Relaxed structures from a DFT study of these cases:
- a Si vacancy with added 2 H near the interface of HfO2/SiO2 on Si(001)
- a Si vacancy near the interface of HfO2/SiO2 on Si(001)

They can include metastable forms and reference structures, such as a clean host or a free molecule. Learned potentials proposed many of the starting structures, and made any amorphous part.

A periodic cell (H6Hf33O130Si121, charge +1, net moment 1 μB), relaxed in r2SCAN:
290
Lattice="10.8885 0 0 0 10.8885 0 1.0762 -0.3654 37.9438" pbc="T T T"
O 2.858 2.738 0.143
Si 4.04 3.86 0.245
O 8.325 8.121 0.198
Si 9.469 9.274 0.221
Si 2.014 7.048 0.331
Si 1.595 1.738 0.384
Si 4.115 9.394 0.377
Si 7.522 1.807 0.521
Si 7.21 6.972 0.46
Si 9.197 3.59 0.563
Si 0.254 8.152 1.517
Si 2.837 0.056 1.588
Si 5.686 2.787 1.625
Si 8.49 0.031 1.685
Si 3.039 5.467 1.695
Si 5.642 8.202 1.716
Si 0.105 2.773 1.832
Si 8.323 5.387 1.773
Si 4.282 1.385 2.941
Si 1.573 4.163 3.035
Si 9.797 6.801 2.965
Si 1.537 9.536 2.967
Si 7.044 9.582 3.009
Si 6.934 4.109 3.127
Si 4.35 6.809 3.094
Si 9.786 1.302 3.163
Si 8.415 8.179 4.344
Si 5.639 0.035 4.361
Si 2.938 2.741 4.355
Si 8.355 2.716 4.422
Si 0.229 5.495 4.417
Si 2.917 8.189 4.363
Si 5.653 5.473 4.51
Si 0.257 10.84 4.466
Si 9.748 4.101 5.743
Si 4.29 9.543 5.726
Si 1.602 1.374 5.755
Si 6.992 1.367 5.76
Si 4.261 4.086 5.775
Si 1.578 6.847 5.766
Si 7.067 6.85 5.768
Si 9.743 9.504 5.779
Si 2.936 0.001 7.122
Si 8.371 0.005 7.109
Si 0.216 2.732 7.116
Si 5.645 2.734 7.119
Si 2.921 5.47 7.127
Si 8.42 5.477 7.127
Si 5.667 8.198 7.116
Si 0.213 8.164 7.158
Si 7.03 4.114 8.434
Si 4.297 1.356 8.458
Si 9.721 1.372 8.476
Si 1.569 4.11 8.477
Si 4.308 6.814 8.475
Si 9.755 6.82 8.538
Si 1.57 9.528 8.501
Si 7.029 9.551 8.487
Si 5.672 0.039 9.839
Si 11.059 -0.008 9.849
Si 8.331 2.743 9.833
Si 2.973 2.756 9.805
Si 5.683 5.441 9.831
Si 11.114 5.439 9.887
Si 2.963 8.172 9.861
Si 8.363 8.192 9.885
Si 1.593 1.373 11.091
Si 6.826 1.553 11.205
Si 4.508 3.919 11.166
Si 9.694 4.086 11.196
Si 1.638 6.774 11.23
Si 7 6.812 11.227
Si 4.37 9.529 11.193
Si 9.649 9.598 11.284
Si 2.986 0.056 12.44
Si 11.073 2.652 12.447
Si 3.113 5.364 12.559
Si 8.389 5.495 12.6
Si 5.687 8.175 12.649
Si 11.106 8.179 12.597
Si 8.174 0.12 12.692
H 5.328 1.896 13.531
H 6.29 3.339 13.462
Si 1.583 4.026 13.695
Si 1.671 9.584 13.766
Si 9.762 1.334 13.924
Si 9.765 6.825 13.981
Si 4.264 6.852 14.024
Si 4.212 1.132 14.128
Si 7.179 4.265 14.196
Si 6.982 9.519 14.164
Si 2.588 2.496 15.124
Si 11.044 5.208 15.102
Si 0.529 0.162 15.182
Si 3.229 8.651 15.249
Si 8.849 3.005 15.276
Si 5.888 5.846 15.387
Si 5.046 10.227 15.381
Si 8.268 7.916 15.495
O 1.466 1.42 15.638
O 10.024 4.064 15.745
O 7.008 6.942 15.838
H 0.969 5.856 16.154
O 3.014 3.355 16.429
O 8.269 2.198 16.568
O 11.192 10.205 16.566
O 2.424 8.542 16.699
O 5.107 5.468 16.759
H 5.332 10.582 16.799
O 8.949 8.16 16.969
Si 1.277 9.337 17.562
O 6.49 3.578 17.834
Si 7.871 2.75 18.044
Si 2.586 3.405 17.994
O 10.037 5.946 17.967
O 1.072 4.013 18.125
Si 5.326 4.664 18.14
Si 9.781 7.529 18.229
O 11.213 8.274 18.312
O 9.219 3.524 18.547
O 2.682 1.913 18.578
O 3.843 4.218 18.648
Si 10.502 4.545 18.674
O 2.013 10.273 18.652
O 7.42 1.55 18.997
O 5.974 5.569 19.308
Si 2.081 0.759 19.522
O 8.969 7.736 19.641
O 0.569 1.253 19.87
O 6.658 10.091 19.98
O 10.718 4.829 20.236
Si 7.525 0.562 20.264
O 9.123 0.275 20.416
Si 6.391 5.196 20.831
O 2.938 0.578 20.871
Si 10.389 1.039 21.042
O 7.831 4.534 21.1
Si 9.186 8.003 21.235
Hf 5.993 8.818 21.317
O 5.282 4.162 21.442
O 6.384 6.675 21.517
O 10.366 8.963 21.566
O 7.082 1.218 21.66
O 3.25 5.763 21.659
Hf 9.717 4.479 21.841
O 10.042 2.433 21.873
O 4.144 8.238 21.873
O 9.315 6.598 22.093
O 1.546 7.705 22.14
O 7.851 8.593 22.063
O 2.849 3.146 22.161
Si 3.883 4.371 22.192
O 11.033 0.287 22.328
Si 3.01 7.192 22.363
O 5.379 10.293 22.577
Hf 3.15 1.039 22.788
O 11.292 4.825 23.148
Hf 0.688 9.239 23.114
Hf 7.577 6.653 23.344
O 2.577 9.962 23.283
Hf 6.576 0.856 23.544
O 4.901 1.969 23.585
O 1.588 1.818 23.727
O 3.833 4.607 23.849
O 6.467 5.019 23.816
Hf 10.432 1.546 23.948
O 8.408 1.997 23.999
O 8.858 4.876 23.95
O 3.34 7.215 24.039
O 5.872 7.628 24.042
Hf 4.43 9.202 24.126
Hf 1.842 3.833 24.173
Hf 10.427 6.042 24.734
O 11.46 7.835 24.651
O 10.628 10.61 24.725
O 8.729 7.466 24.792
O 6.214 10.152 24.891
O 3.711 0.343 25.049
Hf 7.501 3.616 25.008
Hf 5.033 5.931 24.979
O 10.995 3.078 25.251
O 6.581 1.678 25.546
O 1.375 5.486 25.468
Hf 4.539 2.209 25.717
O 2.712 3.015 25.896
O 5.583 4.019 25.925
Hf 2.151 7.324 26.002
O 3.71 8.779 26.026
O 6.696 6.277 26.317
O 3.754 6.03 26.503
O 8.597 9.776 26.52
O 9.784 5.998 26.607
Hf 6.813 -0.242 26.755
O 1.448 0.781 26.842
Hf 8.291 7.594 26.783
Hf 10.515 10.428 26.778
O 7.99 3.762 26.902
O 1.272 9.125 26.859
Hf 3.013 10.481 26.895
O 9.918 1.459 27.026
Hf 0.93 2.72 27.148
O 4.684 0.895 27.346
O 6.491 8.815 27.551
Hf 6.502 4.92 27.884
O 9.965 7.947 28.018
O 1.935 6.907 28.063
O 7.259 1.134 28.189
O 10.383 3.916 28.199
O 2.232 3.795 28.313
Hf 8.868 2.499 28.368
O 4.895 3.669 28.445
Hf 3.37 5.476 28.482
O 8.015 6.174 28.545
Hf 9.947 5.857 28.741
O 5.215 6.39 28.842
O 2.763 9.721 28.854
O 10.612 10.338 28.864
Hf 0.828 8.516 28.963
Hf 5.588 1.882 29.191
O 0.917 1.869 29.342
O 7.288 3.471 29.396
Hf 5.759 8.328 29.378
O 5.397 10.481 29.647
O 3.721 1.507 29.894
O 11.061 6.941 30.109
Hf 2.35 2.971 30.189
O 9.268 1.883 30.268
O 2.897 5.118 30.373
O 7.374 8.205 30.36
Hf 3.594 10.362 30.506
Hf 10.89 0.493 30.572
O 9.527 4.666 30.735
O 4.396 8.47 30.882
O 0.92 9.366 30.874
O 5.846 2.497 31.229
Hf 7.919 3.244 31.379
O 1.936 0.861 31.599
O 1.049 3.692 31.644
Si 10.57 4.507 31.947
Si 7.702 8.409 31.927
O 3.496 3.383 32.061
O 7.066 4.927 32.068
Hf 11.155 7.868 32.112
O 2.386 7.215 32.249
O 9.163 7.85 32.2
O 9.874 0.091 32.267
O 7.449 9.956 32.301
Hf 2.505 5.187 32.439
Si 4.823 2.598 32.496
O 7.804 1.714 32.631
O 11.226 5.817 32.615
O 6.493 7.593 32.748
O 3.205 9.839 32.693
Si 8.401 0.248 32.905
O 4.25 1.122 32.891
O 4.716 5.944 32.936
Hf 4.05 7.955 32.937
Si 2.738 0.475 32.981
O 9.757 3.593 33.057
Si 6.365 5.94 33.077
O 5.434 3.317 33.831
O 11.199 8.716 33.914
O 1.917 0.777 34.307
O 2.423 5.196 34.41
O 8.257 0.063 34.533
O 7.177 5.837 34.496
Si 9.974 3.44 34.709
O 3.409 7.621 34.808
O 11.497 2.885 35.066
O 9.253 7.468 35.239
O 3.479 2.541 35.331
O 8.783 2.514 35.257
Si 5.105 2.796 35.348
O 9.632 4.913 35.275
Si 10.753 8.135 35.335
Si 1.946 1.96 35.42
Si 8.479 6.059 35.446
Si 2.434 6.455 35.414
Si 7.803 1.244 35.532
O 6.19 1.572 35.516
O 11.82 6.987 35.738
O 5.433 3.808 36.596
O 10.798 9.229 36.579
O 1.853 1.274 36.895
O 2.869 5.883 36.885
O 8.145 0.778 37.04
O 7.862 5.995 36.957
H 5.838 9.601 37.112
H 10.779 3.666 37.194
O 4.109 7.89 37.865

A periodic cell (H6Hf33O130Si121, charge -1, net moment 1 μB), relaxed in r2SCAN:
290
Lattice="10.8885 0 0 0 10.8885 0 1.0762 -0.3654 37.9438" pbc="T T T"
O 2.857 2.732 0.097
O 8.321 8.114 0.154
Si 9.464 9.272 0.247
Si 4.036 3.858 0.269
Si 1.598 1.737 0.403
Si 2.008 7.052 0.364
Si 4.106 9.387 0.399
Si 7.205 6.976 0.481
Si 7.516 1.802 0.552
Si 9.187 3.582 0.585
Si 0.245 8.152 1.525
Si 2.832 0.053 1.595
Si 5.677 2.784 1.628
Si 8.487 0.023 1.696
Si 3.034 5.465 1.702
Si 5.637 8.199 1.726
Si 0.108 2.77 1.836
Si 8.315 5.39 1.778
Si 4.278 1.384 2.956
Si 9.79 6.799 2.983
Si 1.533 9.534 2.983
Si 7.038 9.578 3.032
Si 6.929 4.105 3.135
Si 1.568 4.162 3.057
Si 4.348 6.804 3.113
Si 9.788 1.298 3.176
Si 5.634 0.035 4.369
Si 2.937 2.742 4.361
Si 8.35 2.71 4.421
Si 0.221 5.496 4.427
Si 2.916 8.19 4.37
Si 8.409 8.173 4.355
Si 5.651 5.466 4.517
Si 0.26 10.84 4.478
Si 4.286 9.548 5.742
Si 1.611 1.376 5.77
Si 6.988 1.368 5.774
Si 4.258 4.083 5.792
Si 9.735 4.097 5.755
Si 1.574 6.849 5.777
Si 7.062 6.84 5.784
Si 9.74 9.504 5.788
Si 2.95 0.018 7.143
Si 8.37 0.002 7.114
Si 0.215 2.733 7.108
Si 5.643 2.732 7.134
Si 2.916 5.473 7.131
Si 8.4 5.459 7.146
Si 5.663 8.195 7.111
Si 0.21 8.164 7.162
Si 4.308 1.372 8.507
Si 9.727 1.377 8.473
Si 1.563 4.105 8.478
Si 7.012 4.1 8.481
Si 4.31 6.815 8.48
Si 9.746 6.813 8.538
Si 1.572 9.535 8.502
Si 7.02 9.546 8.488
Si 11.062 -0.006 9.842
Si 8.325 2.698 9.845
Si 2.983 2.806 9.826
Si 5.715 0.047 9.856
Si 5.629 5.422 9.854
Si 11.107 5.441 9.88
Si 2.96 8.179 9.854
Si 8.36 8.188 9.878
Si 1.595 1.391 11.076
Si 9.687 4.074 11.183
Si 1.606 6.806 11.226
Si 6.982 6.806 11.211
Si 4.376 9.54 11.183
Si 6.883 1.502 11.271
Si 4.463 3.956 11.262
Si 9.669 9.575 11.281
Si 2.987 0.066 12.412
Si 11.074 2.656 12.433
Si 3.055 5.425 12.518
Si 8.38 5.492 12.567
Si 5.682 8.174 12.632
Si 11.103 8.186 12.584
Si 8.231 0.067 12.656
H 6.282 3.333 13.428
H 5.341 1.898 13.473
Si 1.578 4.041 13.681
Si 1.675 9.598 13.754
Si 9.767 1.33 13.914
Si 9.753 6.82 13.959
Si 4.248 6.857 14.011
Si 4.223 1.153 14.088
Si 6.995 9.515 14.142
Si 7.169 4.259 14.165
Si 2.603 2.507 15.086
Si 11.023 5.199 15.076
Si 0.543 0.184 15.158
Si 8.838 3.007 15.24
Si 3.245 8.668 15.223
Si 5.882 5.841 15.348
Si 5.057 10.247 15.342
Si 8.249 7.907 15.463
O 1.493 1.43 15.64
O 10.002 4.066 15.76
O 7.002 6.925 15.847
H 0.933 5.852 16.142
O 3.032 3.352 16.417
O 8.258 2.211 16.557
O 11.2 10.237 16.567
O 5.117 5.451 16.744
O 2.44 8.564 16.696
H 5.334 10.606 16.765
O 8.935 8.155 16.959
Si 1.281 9.35 17.532
O 6.489 3.57 17.895
Si 7.88 2.749 18.026
Si 2.594 3.405 17.965
O 10.035 5.952 17.988
O 1.079 4.01 18.125
Si 5.321 4.667 18.123
Si 9.782 7.542 18.199
O 11.212 8.288 18.297
O 2.685 1.922 18.584
O 9.222 3.518 18.563
O 3.841 4.22 18.649
Si 10.507 4.54 18.651
O 2.002 10.267 18.667
O 7.459 1.536 18.99
O 5.953 5.583 19.308
Si 2.076 0.761 19.503
O 8.983 7.75 19.638
O 0.566 1.263 19.874
O 6.664 10.095 19.99
O 10.725 4.813 20.229
Si 7.532 0.569 20.26
O 9.124 0.264 20.461
Si 6.381 5.196 20.817
O 2.927 0.588 20.869
Si 10.398 1.041 21.047
O 7.823 4.546 21.113
Si 9.187 8.002 21.227
Hf 5.996 8.811 21.302
O 5.279 4.162 21.448
O 6.369 6.67 21.524
O 10.352 8.967 21.602
O 7.071 1.231 21.654
O 3.248 5.769 21.666
Hf 9.721 4.482 21.818
O 10.045 2.431 21.89
O 4.146 8.244 21.896
O 9.319 6.596 22.093
O 7.845 8.58 22.059
O 2.839 3.155 22.168
Si 3.88 4.375 22.193
O 1.546 7.71 22.152
O 11.058 0.295 22.332
Si 3.008 7.196 22.373
O 5.394 10.283 22.575
Hf 3.139 1.043 22.774
Hf 0.689 9.246 23.124
O 11.287 4.825 23.151
Hf 7.575 6.642 23.333
O 2.583 9.967 23.29
Hf 6.573 0.859 23.533
O 4.893 1.963 23.58
O 1.59 1.823 23.74
O 6.463 5.014 23.825
Hf 10.433 1.552 23.947
O 3.833 4.607 23.852
O 8.407 1.994 24.004
O 8.855 4.877 23.96
O 3.338 7.214 24.049
O 5.873 7.62 24.053
Hf 4.436 9.2 24.122
Hf 1.84 3.837 24.175
Hf 10.423 6.046 24.731
O 11.457 7.841 24.661
O 10.626 10.615 24.729
O 8.721 7.464 24.79
O 6.217 10.154 24.891
Hf 7.501 3.616 25.011
Hf 5.034 5.93 24.986
O 3.715 0.342 25.062
O 10.994 3.078 25.258
O 6.576 1.68 25.542
O 1.371 5.49 25.47
Hf 4.535 2.205 25.714
O 2.712 3.02 25.902
O 5.582 4.017 25.934
Hf 2.151 7.326 26.008
O 3.71 8.78 26.029
O 6.693 6.28 26.327
O 3.752 6.03 26.508
O 8.598 9.779 26.523
O 9.783 6.005 26.608
Hf 6.814 -0.234 26.753
O 1.451 0.782 26.845
Hf 8.291 7.594 26.783
Hf 10.517 10.43 26.785
O 7.991 3.765 26.905
O 1.275 9.128 26.866
Hf 3.016 10.481 26.902
O 9.919 1.46 27.035
Hf 0.933 2.721 27.156
O 4.687 0.901 27.351
O 6.485 8.828 27.554
Hf 6.503 4.922 27.892
O 9.966 7.953 28.019
O 1.942 6.915 28.069
O 7.26 1.142 28.189
O 10.384 3.922 28.198
O 2.232 3.801 28.316
Hf 8.871 2.504 28.376
O 4.897 3.681 28.458
Hf 3.373 5.479 28.493
O 8.016 6.179 28.548
Hf 9.949 5.862 28.749
O 5.217 6.399 28.845
O 2.766 9.73 28.865
O 10.613 10.342 28.869
Hf 0.827 8.519 28.974
Hf 5.59 1.887 29.202
O 0.918 1.875 29.341
O 7.293 3.477 29.401
Hf 5.755 8.339 29.384
O 5.404 10.498 29.66
O 3.718 1.516 29.889
O 11.065 6.941 30.106
Hf 2.348 2.979 30.197
O 9.274 1.89 30.268
O 2.897 5.119 30.377
O 7.37 8.21 30.36
Hf 3.599 10.374 30.52
Hf 10.892 0.497 30.581
O 9.53 4.675 30.731
O 4.395 8.481 30.883
O 0.91 9.368 30.88
O 5.84 2.511 31.231
Hf 7.92 3.253 31.393
O 1.934 0.864 31.596
O 1.044 3.693 31.647
Si 7.702 8.407 31.93
Si 10.566 4.511 31.952
O 3.492 3.385 32.064
O 7.061 4.937 32.063
Hf 11.157 7.874 32.138
O 2.386 7.217 32.249
O 9.164 7.844 32.185
O 9.871 0.098 32.267
O 7.455 9.955 32.3
Si 4.821 2.602 32.507
Hf 2.504 5.189 32.459
O 7.796 1.708 32.611
O 11.227 5.82 32.615
O 6.492 7.595 32.747
O 3.195 9.841 32.691
Si 8.397 0.251 32.914
O 4.249 1.115 32.864
O 4.714 5.949 32.934
Si 2.733 0.479 32.987
O 9.742 3.599 33.05
Hf 4.044 7.957 32.956
Si 6.364 5.942 33.086
O 5.433 3.316 33.836
O 11.18 8.73 33.919
O 1.909 0.781 34.304
O 2.43 5.207 34.415
O 8.248 0.07 34.534
O 7.175 5.838 34.495
Si 9.968 3.443 34.718
O 3.401 7.623 34.805
O 11.495 2.887 35.043
O 8.768 2.515 35.231
O 9.243 7.471 35.217
O 3.473 2.543 35.299
O 9.625 4.92 35.261
Si 1.943 1.961 35.434
Si 5.101 2.8 35.369
Si 2.428 6.459 35.439
Si 10.738 8.146 35.354
O 6.184 1.569 35.505
Si 8.472 6.066 35.466
Si 7.798 1.245 35.552
O 11.806 6.983 35.704
O 5.431 3.813 36.599
O 10.799 9.23 36.586
O 1.853 1.273 36.892
O 2.855 5.894 36.897
O 8.155 0.786 37.044
O 7.853 5.999 36.961
H 5.829 9.591 37.128
H 10.741 3.632 37.193
O 4.103 7.885 37.854

A periodic cell (H6Hf33O130Si121), relaxed in r2SCAN:
290
Lattice="10.8885 0 0 0 10.8885 0 1.0762 -0.3654 37.9438" pbc="T T T"
O 2.861 2.727 0.114
O 8.323 8.113 0.169
Si 9.467 9.269 0.234
Si 4.041 3.853 0.257
Si 2.011 7.046 0.348
Si 1.598 1.732 0.392
Si 4.109 9.386 0.387
Si 7.519 1.8 0.538
Si 7.207 6.97 0.469
Si 9.191 3.581 0.575
Si 0.249 8.148 1.511
Si 2.835 0.05 1.586
Si 5.682 2.781 1.622
Si 8.491 0.022 1.682
Si 3.04 5.461 1.689
Si 5.64 8.196 1.714
Si 0.109 2.767 1.827
Si 8.318 5.385 1.77
Si 4.28 1.379 2.946
Si 1.573 4.159 3.04
Si 9.794 6.797 2.969
Si 1.535 9.529 2.97
Si 7.041 9.578 3.014
Si 6.934 4.103 3.129
Si 4.351 6.801 3.098
Si 9.788 1.296 3.163
Si 2.936 2.738 4.349
Si 8.414 8.175 4.337
Si 5.638 0.029 4.357
Si 8.357 2.708 4.413
Si 0.23 5.493 4.41
Si 2.918 8.183 4.354
Si 5.655 5.468 4.507
Si 0.258 10.836 4.461
Si 9.749 4.097 5.739
Si 4.287 9.537 5.726
Si 1.604 1.369 5.755
Si 6.992 1.364 5.758
Si 4.26 4.081 5.774
Si 1.577 6.846 5.764
Si 7.069 6.847 5.769
Si 9.743 9.5 5.775
Si 2.938 -0.002 7.115
Si 8.372 0.001 7.101
Si 0.217 2.729 7.107
Si 5.646 2.731 7.113
Si 2.921 5.468 7.117
Si 8.421 5.473 7.118
Si 5.667 8.194 7.107
Si 0.213 8.161 7.151
Si 7.03 4.112 8.432
Si 4.297 1.353 8.457
Si 9.724 1.367 8.469
Si 1.567 4.109 8.471
Si 4.305 6.812 8.468
Si 9.756 6.816 8.533
Si 1.569 9.526 8.496
Si 7.031 9.547 8.481
Si 5.676 0.035 9.83
Si 11.061 -0.01 9.84
Si 8.332 2.738 9.823
Si 2.974 2.757 9.796
Si 5.678 5.439 9.821
Si 11.114 5.435 9.88
Si 2.963 8.17 9.852
Si 8.363 8.189 9.876
Si 1.592 1.375 11.086
Si 6.836 1.542 11.196
Si 4.503 3.924 11.159
Si 9.694 4.08 11.192
Si 1.636 6.774 11.222
Si 6.998 6.81 11.221
Si 4.37 9.528 11.188
Si 9.652 9.593 11.273
Si 2.984 0.052 12.42
Si 11.072 2.649 12.434
Si 3.11 5.363 12.549
Si 8.387 5.492 12.58
Si 5.684 8.172 12.634
Si 11.105 8.177 12.591
Si 8.179 0.115 12.683
H 5.33 1.89 13.519
H 6.284 3.334 13.47
Si 1.581 4.022 13.688
Si 1.67 9.586 13.76
Si 9.762 1.334 13.919
Si 4.265 6.848 14.017
Si 9.759 6.819 13.972
Si 4.209 1.128 14.111
Si 7.181 4.266 14.187
Si 6.983 9.515 14.153
Si 2.589 2.491 15.108
Si 11.04 5.203 15.087
Si 0.53 0.163 15.168
Si 3.23 8.648 15.233
Si 8.849 3.006 15.261
Si 5.89 5.846 15.371
Si 5.044 10.223 15.363
Si 8.263 7.913 15.48
O 1.471 1.417 15.64
O 10.023 4.062 15.752
O 7.003 6.944 15.845
H 0.961 5.853 16.144
O 3.021 3.344 16.423
O 8.268 2.201 16.562
O 11.192 10.21 16.563
O 2.428 8.543 16.695
O 5.115 5.458 16.752
H 5.323 10.583 16.784
O 8.947 8.156 16.963
Si 1.278 9.338 17.547
O 6.488 3.567 17.856
Si 7.876 2.745 18.035
Si 2.59 3.4 17.981
O 10.039 5.946 17.974
O 1.076 4.007 18.125
Si 5.325 4.66 18.131
Si 9.783 7.531 18.216
O 11.214 8.277 18.308
O 2.687 1.914 18.583
O 9.22 3.52 18.552
O 3.842 4.217 18.645
Si 10.505 4.54 18.663
O 2.01 10.268 18.652
O 7.438 1.541 18.995
O 5.97 5.567 19.307
Si 2.08 0.754 19.514
O 8.975 7.738 19.638
O 0.569 1.251 19.872
O 6.662 10.088 19.983
O 10.721 4.819 20.232
Si 7.53 0.56 20.261
O 9.126 0.265 20.431
Si 6.389 5.191 20.825
O 2.934 0.574 20.87
Si 10.394 1.034 21.043
O 7.829 4.533 21.106
Si 9.188 7.998 21.23
Hf 5.996 8.811 21.311
O 5.282 4.158 21.443
O 6.38 6.668 21.518
O 10.363 8.959 21.578
O 7.081 1.216 21.658
O 3.25 5.761 21.661
Hf 9.721 4.475 21.832
O 10.045 2.428 21.878
O 4.146 8.235 21.879
O 9.317 6.593 22.091
O 1.547 7.701 22.145
O 7.851 8.584 22.06
O 2.848 3.144 22.163
Si 3.884 4.368 22.192
O 11.042 0.285 22.329
Si 3.011 7.189 22.366
O 5.385 10.286 22.576
Hf 3.149 1.035 22.782
O 11.292 4.82 23.149
Hf 0.689 9.236 23.118
Hf 7.578 6.645 23.339
O 2.58 9.959 23.285
Hf 6.577 0.852 23.54
O 4.901 1.962 23.582
O 1.59 1.814 23.73
O 3.835 4.603 23.849
O 6.467 5.013 23.818
Hf 10.434 1.543 23.948
O 8.41 1.991 24
O 8.859 4.872 23.953
O 3.342 7.21 24.042
O 5.874 7.621 24.044
Hf 4.434 9.197 24.125
Hf 1.843 3.829 24.174
Hf 10.427 6.038 24.733
O 11.46 7.832 24.655
O 10.629 10.606 24.726
O 8.728 7.461 24.791
O 6.218 10.148 24.89
Hf 7.502 3.612 25.008
Hf 5.036 5.926 24.981
O 3.715 0.337 25.052
O 10.997 3.072 25.254
O 6.581 1.674 25.544
O 1.376 5.482 25.468
Hf 4.54 2.202 25.717
O 2.715 3.011 25.897
O 5.585 4.013 25.926
Hf 2.153 7.319 26.005
O 3.712 8.774 26.027
O 6.697 6.273 26.319
O 3.756 6.025 26.503
O 8.598 9.773 26.521
O 9.786 5.996 26.607
Hf 6.814 -0.244 26.755
O 1.451 0.776 26.841
Hf 8.293 7.59 26.783
Hf 10.518 10.423 26.782
O 7.993 3.759 26.901
O 1.275 9.121 26.862
Hf 3.016 10.476 26.898
O 9.92 1.455 27.029
Hf 0.934 2.715 27.153
O 4.688 0.89 27.346
O 6.49 8.815 27.551
Hf 6.505 4.916 27.887
O 9.967 7.946 28.017
O 1.942 6.906 28.065
O 7.262 1.133 28.188
O 10.385 3.914 28.197
O 2.235 3.792 28.313
Hf 8.872 2.496 28.372
O 4.899 3.668 28.447
Hf 3.374 5.472 28.487
O 8.018 6.172 28.545
Hf 9.95 5.854 28.746
O 5.219 6.388 28.842
O 2.767 9.722 28.859
O 10.615 10.335 28.865
Hf 0.83 8.513 28.969
Hf 5.592 1.88 29.197
O 0.92 1.867 29.338
O 7.293 3.47 29.397
Hf 5.759 8.328 29.381
O 5.404 10.485 29.652
O 3.722 1.507 29.888
O 11.066 6.936 30.105
Hf 2.351 2.97 30.192
O 9.274 1.882 30.266
O 2.9 5.112 30.373
O 7.375 8.203 30.359
Hf 3.6 10.363 30.512
Hf 10.894 0.49 30.576
O 9.531 4.667 30.73
O 4.397 8.47 30.88
O 0.916 9.362 30.876
O 5.845 2.5 31.228
Hf 7.922 3.244 31.386
O 1.937 0.858 31.595
O 1.048 3.688 31.644
Si 10.57 4.504 31.948
Si 7.704 8.402 31.928
O 3.495 3.379 32.061
O 7.065 4.928 32.063
Hf 11.158 7.866 32.127
O 2.388 7.211 32.247
O 9.166 7.841 32.19
O 9.874 0.09 32.265
O 7.455 9.95 32.3
Hf 2.507 5.183 32.45
Si 4.824 2.595 32.501
O 7.801 1.705 32.617
O 11.229 5.814 32.613
O 6.494 7.588 32.746
O 3.201 9.835 32.688
Si 8.401 0.244 32.909
O 4.252 1.113 32.873
O 4.716 5.942 32.934
Hf 4.048 7.951 32.947
Si 2.737 0.473 32.982
O 9.75 3.591 33.05
Si 6.367 5.936 33.081
O 5.436 3.312 33.832
O 11.19 8.719 33.915
O 1.915 0.775 34.303
O 2.428 5.197 34.411
O 8.255 0.063 34.532
O 7.177 5.832 34.493
Si 9.972 3.437 34.712
O 3.405 7.617 34.804
O 11.497 2.881 35.051
O 8.775 2.511 35.24
O 9.249 7.465 35.224
O 3.477 2.538 35.311
O 9.63 4.913 35.265
Si 10.746 8.137 35.345
Si 1.946 1.956 35.426
Si 5.105 2.794 35.359
Si 2.432 6.452 35.428
Si 7.801 1.24 35.542
O 6.188 1.564 35.507
Si 8.477 6.058 35.456
O 11.813 6.98 35.718
O 5.435 3.805 36.597
O 10.799 9.226 36.581
O 1.855 1.268 36.891
O 2.862 5.884 36.89
O 8.152 0.779 37.04
O 7.858 5.992 36.957
H 5.834 9.593 37.121
H 10.756 3.642 37.191
O 4.104 7.884 37.854
